DFT results

Within TM, a tantalum dopant on a zirconium site (14-fold site) in Zr4In2N (I4_1/amd, #141) (1 in every 16 substituted) is found to have a density of states within about 0.4 eV of the Fermi level of 0.611 states/eV per atom.
Within GGA-PBEsol, Hf2Co2Pt2ZnAl (P-4m2, #115) is found to have a density of states within about 0.4 eV of the Fermi level of 0.603 states/eV per atom, a spin polarisation near the Fermi level of -10.69 % and a largest spin moment on one atom of 1.013 μB.
Within r2SCAN+SOC, an aluminum dopant on a silicon site in Ir2Si (Pnma, #62) (1 in every 8 substituted) is found to have a density of states within about 0.4 eV of the Fermi level of 0.442 states/eV per atom.
tantalum disilicide (TaSi2) (P3_112, #151) was studied in r2SCAN+rVV10, where its density of states within about 0.4 eV of the Fermi level equals 0.284 states/eV per atom.
Within r²SCAN, neutral gallium on the gold site in Y3Au2Ga (P4/mmm, #123) (cell size N_atoms = 24) is found to have a density of states within about 0.4 eV of the Fermi level of 0.563 states/eV per atom.
Within vdW-DF2, S substituting for Se in AgCu8Se6 (R-3) (1 in 12) is found to have a density of states within about 0.4 eV of the Fermi level of 0.546 states/eV per atom.
A gold dopant on a palladium site in B20 PdAl (1 in every 16 substituted) was studied in HISS, where its density of states within about 0.4 eV of the Fermi level equals 0.170 states/eV per atom.
SrCaIrPtSn4 (Amm2) was studied in HISS+SOC, where its density of states within about 0.4 eV of the Fermi level equals 0.267 states/eV per atom and its energy of mixing from Sr2IrPtSn4 and Ca2IrPtSn4 in the Amm2 structure equals 5.118 meV/atom.
SnGe3 (R-3m, #166) was studied in LAK, where its density of states within about 0.4 eV of the Fermi level equals 0.055 states/eV per atom.
Zr substituting for Ta in HfTaAg (P4/nmm) (1 in 8) was studied in HSE12s, where its density of states within about 0.4 eV of the Fermi level equals 0.698 states/eV per atom.
Within GGA-PBEsol, a neutral vacant selenium site (site 3 of 4) in a sheet of Nb3WSe8 (cell size N_atoms = 36) is found to have a density of states within about 0.4 eV of the Fermi level of 0.469 states/eV per atom.
Within r²SCAN, V2WSi6 (C222, #21) is found to have a density of states within about 0.4 eV of the Fermi level of 0.389 states/eV per atom.
BaV3O8 (R-3, #148) was studied in r²SCAN, where its density of states within about 0.4 eV of the Fermi level equals 0.090 states/eV per atom, its spin polarisation near the Fermi level equals 99.06 % and its largest spin moment on one atom equals 0.816 μB.
Fe5CoPtNi5 (Cm, #8) was studied in r²SCAN, where its density of states within about 0.4 eV of the Fermi level equals 0.670 states/eV per atom, its spin polarisation near the Fermi level equals -61.35 % and its largest spin moment on one atom equals 3.005 μB.
A neutral Al vacancy in CrPt2Al (P4/mmm) (32-atom cell) was studied in r2SCAN+rVV10, where its density of states within about 0.4 eV of the Fermi level equals 0.513 states/eV per atom, its spin polarisation near the Fermi level equals 43.48 %, its net spin moment of the cell equals 31.17 μB and its largest spin moment on one atom equals 3.509 μB.
A neutral vacant tantalum site (next to 1 S and 5 Se) in Hf3Ta2S2Se8 (Cm, #8) (cell size N_atoms = 30) was studied in r2SCAN+D3(BJ), where its density of states within about 0.4 eV of the Fermi level equals 0.244 states/eV per atom.